Within DFT-PBEsol, ZrTi3O8 [C222] (-3% uniaxial strain along [001]) is found to have a distance from Zr to its farthest first-shell neighbor of 2.118 Å and a mean transverse strain ε_trans of 1.321 %.
hafnium zirconium titanium oxide (HfZr2TiO8) [Cmmm, no. 65] (-3% isotropic strain within the (001) plane) was studied in DFT-PBE, where its distance from Zr to its farthest first-shell neighbor equals 2.096 Å and its εzz (z normal to the (001) plane) equals 2.127 %.
Zr2Br3Cl5 [P1, no. 1] (-2% isotropic strain within the (001) plane) was studied in PBE+D3(BJ), where its distance from Zr to its farthest first-shell neighbor equals 2.821 Å and its εzz (z normal to the (001) plane) equals 1.853 %.
Within DFT-PBEsol, zirconium titanium silicide (ZrTiSi2) [Pmmm, no. 47] (pressure: 2 GPa) is found to have a distance from Zr to its farthest first-shell neighbor of 2.892 Å and a volume change of -1.463 %.
Within DFT (LDA), zirconium tungsten titanium silicide (ZrW2TiSi4) [Pmm2, no. 25] is found to have a distance from Zr to its farthest first-shell neighbor of 2.974 Å.